gaseous triazole (name: 1,2,4-triazole) was studied in G0W0@ωB97X-D3(BJ)//ωB97X-D3(BJ), where its negative of the energy of occupied level 1 relative to vacuum, counted from the highest, degenerate levels grouped equals 10.3 eV, its negative of the energy of occupied level 2 relative to vacuum, counted from the highest, degenerate levels grouped equals 10.9 eV, its negative of the energy of occupied level 3 relative to vacuum, counted from the highest, degenerate levels grouped equals 11.1 eV, its negative of the energy of occupied level 4 relative to vacuum, counted from the highest, degenerate levels grouped equals 12.3 eV, its negative of the energy of occupied level 5 relative to vacuum, counted from the highest, degenerate levels grouped equals 15.1 eV and its negative of the energy of occupied level 6 relative to vacuum, counted from the highest, degenerate levels grouped equals 15.8 eV.
Within G0W0@ωB97X-D3(BJ)//ωB97X-D3(BJ), gaseous MoCl (name: molybdenum monochloride) (remark: not checked against measurements) is found to have a negative of the energy of occupied level 1 relative to vacuum, counted from the highest, degenerate levels grouped of 8.2 eV, a negative of the energy of occupied level 2 relative to vacuum, counted from the highest, degenerate levels grouped of 8.4 eV, a negative of the energy of occupied level 3 relative to vacuum, counted from the highest, degenerate levels grouped of 9.1 eV, a negative of the energy of occupied level 4 relative to vacuum, counted from the highest, degenerate levels grouped of 10.8 eV, a negative of the energy of occupied level 5 relative to vacuum, counted from the highest, degenerate levels grouped of 11.4 eV and a negative of the energy of occupied level 6 relative to vacuum, counted from the highest, degenerate levels grouped of 11.7 eV.
gaseous AlMe(OAc) (name: (acetato)(methyl)aluminium) was studied in G0W0@ωB97X-D3(BJ)//ωB97X-D3(BJ) (remark: not checked against measurements), where its negative of the energy of occupied level 1 relative to vacuum, counted from the highest, degenerate levels grouped equals 7.4 eV, its negative of the energy of occupied level 2 relative to vacuum, counted from the highest, degenerate levels grouped equals 10.7 eV, its negative of the energy of occupied level 3 relative to vacuum, counted from the highest, degenerate levels grouped equals 11.1 eV, its negative of the energy of occupied level 4 relative to vacuum, counted from the highest, degenerate levels grouped equals 12.1 eV, its negative of the energy of occupied level 5 relative to vacuum, counted from the highest, degenerate levels grouped equals 13.6 eV and its negative of the energy of occupied level 6 relative to vacuum, counted from the highest, degenerate levels grouped equals 13.8 eV.
gaseous IrHF (name: fluorohydridoiridium) was studied in G0W0@ωB97X-D3(BJ)//ωB97X-D3(BJ) (remark: not checked against measurements; a ground state's spin is unsure), where its negative of the energy of occupied level 1 relative to vacuum, counted from the highest, degenerate levels grouped equals 9.4 eV, its negative of the energy of occupied level 2 relative to vacuum, counted from the highest, degenerate levels grouped equals 9.8 eV, its negative of the energy of occupied level 3 relative to vacuum, counted from the highest, degenerate levels grouped equals 9.8 eV, its negative of the energy of occupied level 4 relative to vacuum, counted from the highest, degenerate levels grouped equals 10.4 eV, its negative of the energy of occupied level 5 relative to vacuum, counted from the highest, degenerate levels grouped equals 10.6 eV and its negative of the energy of occupied level 6 relative to vacuum, counted from the highest, degenerate levels grouped equals 13.4 eV.
gaseous Ni(CO)(CNMe) (name: carbonyl(methyl isocyanide)nickel) was studied in G0W0@ωB97X-D3(BJ)//ωB97X-D3(BJ) (remark: not checked against measurements), where its negative of the energy of occupied level 1 relative to vacuum, counted from the highest, degenerate levels grouped equals 6.4 eV, its negative of the energy of occupied level 2 relative to vacuum, counted from the highest, degenerate levels grouped equals 6.4 eV, its negative of the energy of occupied level 3 relative to vacuum, counted from the highest, degenerate levels grouped equals 7.0 eV, its negative of the energy of occupied level 4 relative to vacuum, counted from the highest, degenerate levels grouped equals 13.2 eV, its negative of the energy of occupied level 5 relative to vacuum, counted from the highest, degenerate levels grouped equals 13.4 eV and its negative of the energy of occupied level 6 relative to vacuum, counted from the highest, degenerate levels grouped equals 15.0 eV.
gaseous Fe(CO) (name: carbonyliron) was studied in G0W0@ωB97X-D3(BJ)//ωB97X-D3(BJ) (remark: not checked against measurements; a ground state's spin is unsure), where its negative of the energy of occupied level 1 relative to vacuum, counted from the highest, degenerate levels grouped equals 6.6 eV, its negative of the energy of occupied level 2 relative to vacuum, counted from the highest, degenerate levels grouped equals 7.7 eV, its negative of the energy of occupied level 3 relative to vacuum, counted from the highest, degenerate levels grouped equals 10.2 eV, its negative of the energy of occupied level 4 relative to vacuum, counted from the highest, degenerate levels grouped equals 10.2 eV, its negative of the energy of occupied level 5 relative to vacuum, counted from the highest, degenerate levels grouped equals 11.6 eV and its negative of the energy of occupied level 6 relative to vacuum, counted from the highest, degenerate levels grouped equals 15.6 eV.
gaseous GeMe(OH) (name: hydroxo(methyl)germanium) was studied in G0W0@ωB97X-D3(BJ)//ωB97X-D3(BJ), where its negative of the energy of occupied level 1 relative to vacuum, counted from the highest, degenerate levels grouped equals 8.8 eV, its negative of the energy of occupied level 2 relative to vacuum, counted from the highest, degenerate levels grouped equals 11.9 eV, its negative of the energy of occupied level 3 relative to vacuum, counted from the highest, degenerate levels grouped equals 12.2 eV, its negative of the energy of occupied level 4 relative to vacuum, counted from the highest, degenerate levels grouped equals 13.9 eV, its negative of the energy of occupied level 5 relative to vacuum, counted from the highest, degenerate levels grouped equals 14.1 eV and its negative of the energy of occupied level 6 relative to vacuum, counted from the highest, degenerate levels grouped equals 14.7 eV.
Within G0W0@ωB97X-D3(BJ)//ωB97X-D3(BJ), gaseous In(allyl) (name: (allyl)indium) (remark: a structure keeps a stray imaginary mode) is found to have a negative of the energy of occupied level 1 relative to vacuum, counted from the highest, degenerate levels grouped of 7.5 eV.